DFT results

Compound, Case, Theory, Remark, Result
"Al-doped t-HfO2 (P42/nmc) with 6.25% cation substitution, 1.56% charge-compensating and 3.12% uncompensated O vacancies per O site", "zero stress, one Hf30Al2O61 special quasirandom structure (SQS)", r2SCAN+rVV10, "the tetragonal cell is distorted, and is tetragonal only on average", mean Bader net atomic charge on aluminum 2.58 e; mean Bader net atomic charge on hafnium 2.65 e; mean Bader net atomic charge on oxygen -1.39 e
Y-doped zinc-blende Al0.67Sc0.33N (16.7% of cations replaced), "zero stress, one Al24Sc16Y8N48 special quasirandom structure (SQS)", r2SCAN+rVV10, -, mean Bader net atomic charge on aluminum 2.47 e; mean Bader net atomic charge on scandium 1.86 e; mean Bader net atomic charge on yttrium 1.94 e; mean Bader net atomic charge on nitrogen -2.18 e
zinc blende Al0.75Sc0.25N with Ti on 18.8% of the cation sites and compensating vacancies on 6.25% of the cation sites, "stress-free, one quasi-random Al24Sc12Ti9N48 cell", r2SCAN+rVV10, -, mean Bader net atomic charge on aluminum 2.48 e; mean Bader net atomic charge on scandium 1.89 e; mean Bader net atomic charge on titanium 2.01 e; mean Bader net atomic charge on nitrogen -2.09 e
"(Mg, Ta) co-doped layered hexagonal AlN with 25% Mg and 12.5% Ta on the cation sites, layers held flat", "in-plane lattice fixed to that of wurtzite (0001) at +3% biaxial strain, one Al30Mg12Ta6N48 special quasirandom structure", r2SCAN+rVV10, -, mean Bader net atomic charge on aluminum 2.52 e; mean Bader net atomic charge on tantalum 2.53 e; mean Bader net atomic charge on magnesium 1.70 e; mean Bader net atomic charge on nitrogen -2.32 e